DFT results

monoclinic PdV₂S₆ (C2/m) by LDA => density of states within about 0.2 eV of the Fermi level 0.680 states/eV per atom
C11b Cr₂Al (I4/mmm), +1% axial strain in the [100] direction by r²SCAN+rVV10 => density of states within about 0.2 eV of the Fermi level 0.785 states/eV per atom, mean Fermi velocity 2.987 10⁵ m/s, energy relative to the unstrained cell 1.212 meV/atom, uniaxial stress, positive in tension 3.052 GPa
Zr5IrGa2 (I4/mmm) by optB88-vdW => density of states within about 0.2 eV of the Fermi level 0.810 states/eV per atom
full-Heusler MnCo₂Al by GGA-PBEsol => density of states within about 0.2 eV of the Fermi level 0.520 states/eV per atom, mean Fermi velocity 1.632 10⁵ m/s, spin polarisation near the Fermi level 84.78 %, shear modulus (Hill average) 111.9 GPa, Young's modulus (Hill average) 286.0 GPa, elastic constant C11 296.0 GPa
trigonal Ti₂TaS₂Se₄ (P3m1), at the lattice parameters of Ti₂VS₂Se₄ by HSE06+D3(BJ) => density of states within about 0.2 eV of the Fermi level 0.200 states/eV per atom
monoclinic InAuAs₂ (C2/m), -0.8% equibiaxial strain in (001) by WC => density of states within about 0.2 eV of the Fermi level 0.248 states/eV per atom, mean Fermi velocity 8.851 10⁵ m/s
trigonal Au₅In₂Sn₂ (P3̄m1) by GGA-PBEsol (remark: doubtful) => density of states within about 0.2 eV of the Fermi level 0.350 states/eV per atom
orthorhombic TaAu₅ (Cmmm) by r²SCAN => density of states within about 0.2 eV of the Fermi level 0.658 states/eV per atom, shear modulus (Hill average) 30.02 GPa, Young's modulus (Hill average) 84.97 GPa, Poisson's ratio (Hill average) 0.415, longitudinal speed of sound in a polycrystal 3.359 km/s, transverse speed of sound in a polycrystal 1.278 km/s
orthorhombic W₂CoAg (Pmm2), P = 4 GPa by rev-vdW-DF2 => density of states within about 0.2 eV of the Fermi level 0.817 states/eV per atom, mean Fermi velocity 3.303 10⁵ m/s
tetragonal Zr₂Pd₂Sn (P4/mbm) by r²SCAN => density of states within about 0.2 eV of the Fermi level 0.460 states/eV per atom
rhombohedral Ga₃Sn₂ (R3̄m) by r²SCAN-L => density of states within about 0.2 eV of the Fermi level 0.441 states/eV per atom
tetragonal LiRhSi₂ (P4/nmm) by GGA-PBEsol => density of states within about 0.2 eV of the Fermi level 0.270 states/eV per atom
rutile VO₂, -1.5% axial strain in the [110] direction by r²SCAN+SOC => density of states within about 0.2 eV of the Fermi level 0.461 states/eV per atom, largest spin moment on one atom 1.130 μB, largest orbital moment on one atom, in size 0.023 μB
monoclinic SnAu₂SbBi₂ (Cm) by GGA-PBEsol => density of states within about 0.2 eV of the Fermi level 0.323 states/eV per atom
tetragonal HfTi₅Ga₄ (P4/m), at the lattice parameters of HfTi₅Si₄ by SCAN => density of states within about 0.2 eV of the Fermi level 1.171 states/eV per atom
orthorhombic NiGe by OFR2 => density of states within about 0.2 eV of the Fermi level 0.319 states/eV per atom
hexagonal ScCuPb (P6̄2m) by GGA-PBEsol => density of states within about 0.2 eV of the Fermi level 0.209 states/eV per atom
Zn2GaMg (Pmma), -2% uniaxial strain along [001] by HSE12s+SOC => density of states within about 0.2 eV of the Fermi level 0.270 states/eV per atom
rhombohedral GeSe₂ (R3̄m) by r²SCAN+D3(BJ) => density of states within about 0.2 eV of the Fermi level 0.271 states/eV per atom, mean Fermi velocity 3.138 10⁵ m/s
orthorhombic PdSi by r²SCAN => density of states within about 0.2 eV of the Fermi level 0.233 states/eV per atom
NiAs-type ScTe, -1.5% equibiaxial strain in (101̄0) by r²SCAN => density of states within about 0.2 eV of the Fermi level 0.766 states/eV per atom, energy relative to the unstrained cell 4.592 meV/atom, mean in-plane stress, positive in tension -1.757 GPa
hexagonal W₂Zr₃N₅ (P6̄m2) by r²SCAN => density of states within about 0.2 eV of the Fermi level 0.241 states/eV per atom
tetragonal FeCo₄Ga₅ (P4/mmm) by r²SCAN (remark: doubtful) => density of states within about 0.2 eV of the Fermi level 0.446 states/eV per atom, spin polarisation near the Fermi level -14.63 %, largest spin moment on one atom 2.628 μB
AgInAl2Te4 (I-4) by AM05 => density of states within about 0.2 eV of the Fermi level 0.089 states/eV per atom
Cr2B (I4/mcm), -2% biaxial strain in the (001) plane by LDA => density of states within about 0.2 eV of the Fermi level 0.841 states/eV per atom
tetragonal Ti₃AuIn₂ (P4/mmm), +1.5% equibiaxial strain in (001) by LDA => density of states within about 0.2 eV of the Fermi level 0.939 states/eV per atom
BaLaPd2P2 (P-3m1) by r²SCAN => density of states within about 0.2 eV of the Fermi level 0.244 states/eV per atom
orthorhombic Ge₅Si₄C (Imm2), +1.5% equibiaxial strain in (001) by GFN1-xTB (tight binding) => density of states within about 0.2 eV of the Fermi level 0.061 states/eV per atom
rhombohedral LaY₂B₆ (R3̄m), +2% equibiaxial strain in (0001) by HSEsol => density of states within about 0.2 eV of the Fermi level 0.328 states/eV per atom
tetragonal PdNiSn₄ (P4/mmm), +0.75% axial strain in the [001] direction by GGA-PBEsol => density of states within about 0.2 eV of the Fermi level 0.409 states/eV per atom, energy relative to the unstrained cell 0.302 meV/atom, uniaxial stress, positive in tension 0.744 GPa
tetragonal Nb₈Au (I4/mmm) by optB88-vdW => density of states within about 0.2 eV of the Fermi level 0.909 states/eV per atom
orthorhombic TiMnPdCd (Pmmm), +0.75% equibiaxial strain in (010) by MS0 (remark: doubtful) => density of states within about 0.2 eV of the Fermi level 0.685 states/eV per atom, mean Fermi velocity 3.664 10⁵ m/s, spin polarisation near the Fermi level -20.84 %, largest spin moment on one atom 3.315 μB